First-principles data

| formula | symmetry | system | theory | remark | result |
|---|---|---|---|---|---|
| CuBiOTe | P4/nmm | -1.5% uniaxial strain along [100] | rev-vdW-DF2 | - | electronic DOS in a window of about ±0.2 eV centered on the Fermi energy 0.106 states/eV per atom |
| intermetallic Ti₄IrAu | P4/mmm | - | DFT (PBEsol) | doubtful: the average over energy may be far from the value at the Fermi level itself, and can even change the other way | electronic DOS in a window of about ±0.2 eV centered on the Fermi energy 0.499 states/eV per atom |
| intermetallic Ti₄Ni₃ | P6/mmm | - | BLYP | - | electronic DOS in a window of about ±0.2 eV centered on the Fermi energy 0.998 states/eV per atom |
| intermetallic IrPt | P4/mmm | - | optB86b-vdW | - | electronic DOS in a window of about ±0.2 eV centered on the Fermi energy 1.471 states/eV per atom; polarization-averaged intraband plasma energy 8.489 eV; intraband plasma energy for polarisation parallel to the basal plane 8.288 eV; intraband plasma frequency ωp (E ∥ c) 8.878 eV; directionally averaged resistivity–mean free path product 3.969 10⁻¹⁶ Ω m²; basal-plane resistivity scaling figure of merit (ρ0λ) 4.198 10⁻¹⁶ Ω m² |
| In₅PAsSb₃ | R3m | - | vdW-DF-cx | - | electronic DOS in a window of about ±0.2 eV centered on the Fermi energy 0.050 states/eV per atom |
| intermetallic MgNb₂Rh₃ | P4/mmm | - | WC | doubtful: the average over energy may be far from the value at the Fermi level itself, and can even change the other way | electronic DOS in a window of about ±0.2 eV centered on the Fermi energy 0.883 states/eV per atom |
| intermetallic SrPd₂In | P6₃/mmc | +1% uniaxial strain along [11-20], other dimensions held | HSE06 hybrid DFT | - | electronic DOS in a window of about ±0.2 eV centered on the Fermi energy 0.381 states/eV per atom; total energy per atom referenced to zero strain 1.019 meV/atom; uniaxial tensile stress (negative in compression) 1.362 GPa |
| WAlC2 | P3m1 | - | HSE06 hybrid DFT | - | electronic DOS in a window of about ±0.2 eV centered on the Fermi energy 0.330 states/eV per atom; average electron speed at the Fermi level 3.802 10⁵ m/s |
| intermetallic VPt₂ | Cmcm | - | DFT (PBEsol) | - | electronic DOS in a window of about ±0.2 eV centered on the Fermi energy 0.935 states/eV per atom; polarization-averaged intraband plasma energy 3.688 eV; directionally averaged resistivity–mean free path product 12.02 10⁻¹⁶ Ω m² |
| intermetallic TiIr₂Cu | I4/mmm | - | r2SCAN meta-GGA | - | electronic DOS in a window of about ±0.2 eV centered on the Fermi energy 0.795 states/eV per atom; average electron speed at the Fermi level 3.907 10⁵ m/s; polarization-averaged intraband plasma energy 5.591 eV; intraband plasma energy for polarisation parallel to the basal plane 5.659 eV; intraband plasma frequency ωp (E ∥ c) 5.454 eV; directionally averaged resistivity–mean free path product 8.133 10⁻¹⁶ Ω m² |
| Ga2AlPBi2 | I-4m2 | - | HSE06 hybrid DFT | - | electronic DOS in a window of about ±0.2 eV centered on the Fermi energy 0.008 states/eV per atom |
| CsCl-type PdIn | - | -1.6% uniaxial strain along [110] | DFT-LDA | - | electronic DOS in a window of about ±0.2 eV centered on the Fermi energy 0.342 states/eV per atom; average electron speed at the Fermi level 10.15 10⁵ m/s; total energy per atom referenced to zero strain 1.010 meV/atom; uniaxial tensile stress (negative in compression) -1.583 GPa |
| Zr3IrZnNiAl3 | P-6 | - | HSE06 hybrid DFT | - | electronic DOS in a window of about ±0.2 eV centered on the Fermi energy 0.305 states/eV per atom |
| Ba₃MgO (barium magnesium oxide) | Pm3̄m | +2% biaxial strain in the (001) plane | DFT (PBEsol) | - | electronic DOS in a window of about ±0.2 eV centered on the Fermi energy 0.966 states/eV per atom; total energy per atom referenced to zero strain 1.926 meV/atom; mean in-plane stress σ∥ (positive = tensile) 0.507 GPa |
| intermetallic YPd | Cmcm | -2.4% uniaxial strain along [010] | OFR2 | - | electronic DOS in a window of about ±0.2 eV centered on the Fermi energy 0.656 states/eV per atom; average electron speed at the Fermi level 4.796 10⁵ m/s; total energy per atom referenced to zero strain 3.599 meV/atom; uniaxial tensile stress (negative in compression) -2.388 GPa |
| MgYCu₂Si₂ (magnesium yttrium copper silicide) | P3̄m1 | on the lattice of MgYPt2Si2 | DFT-LDA | - | electronic DOS in a window of about ±0.2 eV centered on the Fermi energy 0.337 states/eV per atom |